Simulation summary

Ga3BIn (Pm-3m) by WC -> density of states N(E) averaged over approximately EF ± 0.2 eV 0.486 states/eV per atom
cubic titanium(IV) carbide by PBE -> density of states N(E) averaged over approximately EF ± 0.2 eV 0.148 states/eV per atom, Hill shear modulus 184.2 GPa, E_VRH 446.3 GPa, C11 520.4 GPa, C12 126.3 GPa, C44 176.1 GPa [observed: shear modulus = 186 GPa (single crystal, 298 K, carbon-deficient, C/Ti 0.91), Young's modulus = 460 GPa (cubic, ceramic, approximate), C11 = 524.5 GPa (single crystal, 298 K), C12 = 113 GPa (NaCl structure), C44 = 175 GPa (NaCl structure)]
WMo (R-3m) by SCAN -> density of states N(E) averaged over approximately EF ± 0.2 eV 0.697 states/eV per atom
NbWCo4 (F-43m), -2.25% uniaxial strain along [110], other dimensions held by PBEsol -> density of states N(E) averaged over approximately EF ± 0.2 eV 1.653 states/eV per atom, largest local magnetic moment (spin contribution) 0.017 μB, uniaxial normal stress (compression negative) -11.52 GPa, spin polarization near EF -4.80 %